{"compound": "gas-phase dissociation S2 → S + S", "system": "parent molecule: disulfur", "method": "r²SCAN-D4//ωB97X-D3(BJ)", "remark": "not checked against measurements", "bond strength (BDE, 0 K) [eV]": 4.76}